Calculated properties

## Li3SbO4 (P-43n)
vdW-DF3-opt2 results
theoretical min. direct gap: 2.474 eV

## tetragonal Zr₂CoPtCu₂Sn₂ (#115)
r²SCAN results
E_f: -0.42 eV/atom

## hexagonal Ta₄ZnSnC₂ (#187)
GGA-PBEsol results
E_f: -0.41 eV/atom

## h-boron nitride (#194), under biaxial strain of -1.5% in the (0001) plane
HSE06@PBE results
theoretical band gap Eg: 4.94 eV
experiment: unstrained BN (hexagonal, P63/mmc): band gap = 6.0 eV (direct)

## rhombohedral Y₄SeO₂ (#166)
GGA-PBEsol results
average volume per atom: 18.9 Å³ per atom

## tetragonal GdAgSe₂ (#109), 3 GPa
r²SCAN results
highest spin magnetic moment among all atomic sites: 6.752 μ_B

## tetragonal Rb₂LaReN₄ (#82)
PET-OMat-S (machine-learned potential) results
remark: doubtful: it relaxed to a cell whose proportions differ from the given one's by over 8%
average volume per atom: 22.6 Å³ per atom

## monoclinic K₄LiCuAsSb (#8)
r²SCAN results
E_f: -0.53 eV/atom

## tetragonal indium bismuthide (InBi) (#129)
HSE12 results
remark: doubtful: the k-mesh, or the interpolation on it, may be too coarse
DOS near EF (about ±0.2 eV): 0.100 states/eV per atom

## Zn6STe5 (P3m1), -3% biaxial strain in the (10-10) plane
Stillinger-Weber (force field) results
average volume per atom: 26.0 Å³ per atom

## tetragonal magnesium indium selenide (MgIn₂Se₄) (#111)
MACE-MPA-0+D3(BJ) (machine-learned potential) results
average volume per atom: 28.1 Å³ per atom

## rhombohedral In₂Al₅P₃As₄ (#160), 2 GPa
HSE results
theoretical band gap Eg: 1.41 eV

## monoclinic ordered Mg₀.₂₅Cd₀.₇₅Te (#11)
optPBE-vdW results
E_f: -0.43 eV/atom

## tetragonal ordered NaLiSe₀.₅Te₀.₅ (#99)
HSE results
theoretical band gap Eg: 2.86 eV

## hexagonal Pt₂Si₃ (#194), under biaxial strain of +2% in the (10-10) plane
MS1 results
average volume per atom: 16.0 Å³ per atom

## monoclinic ordered PbS₀.₂₅Se₀.₅Te₀.₂₅ (#12), +1.5% biaxial strain parallel to (001), zero out-of-plane strain
r²SCAN results
remark: doubtful
CBM effective mass: 0.16 mₑ

## tetragonal Rh₄NiAl₅ (#123)
vdW-DF-C09 results
E_f: -0.97 eV/atom

## cassiterite (stannic oxide)
DFT-LDA results
remark: doubtful: it includes the strain energy of another functional's geometry
relative total energy (Pbca phase taken as zero): -63.92 meV/atom

## gray arsenic (#166)
rVV10 results
min. optical phonon freq. at Γ (imag. as negative): 180.0 cm^-1

## Ba3SrIr2O9 (P-3m1)
HSE results
magnetization M: 0.27 μ_B/atom

## Sr2Ni2SnSi3 (Cm), +1.5% uniaxial strain along [100]
r²SCAN results
average volume per atom: 19.9 Å³ per atom

## orthorhombic scandium oxychloride (ScOCl) (#59)
GW (G0W0 from HSE06) results
theoretical min. direct gap: 7.668 eV

## tetragonal CrHfF₆ (#139), 3 GPa
HSE results
remark: doubtful
theoretical band gap Eg: 3.16 eV

## ordered MoS₁.₅Te₀.₅, sheet
r²SCAN results
CBM effective mass: 0.54 mₑ